At the PET-MAD, by classical dynamics level, Na6WSiS8 (space group I-4) (element: Na, temperature: 600, vacancies: 2) shows a log10 of Na's tracer diffusion coefficient (or its upper limit) at 600 K with 2% of its sites empty, in dynamics under a universal potential of -5.70 cm²/s, a log10 of Na's ionic conductivity (or its upper limit) at 600 K with 2% of its sites empty, in dynamics under a universal potential of -0.57 S/cm and an activation energy of Na's diffusion with 2% of its sites empty, in dynamics under a universal potential of 0.26 eV.